DFT results

1. low-density non-crystalline InGaZnO₄ (mass density 5.53 g/cm³), Ga atom (bonded to 4 O; 3.59 Å from the defect) at an O vacancy (charge 0; the missing O was bonded to 3 In; nearest metals In at 1.8 Å, In at 2.3 Å, In at 2.3 Å, Ga at 3.6 Å and Zn at 3.6 Å): HSE06 on r2SCAN geometries (remark: such values missed their lab check; a learned potential made the glass) nuclear quadrupole coupling constant C_Q of ⁷¹Ga -12.3 MHz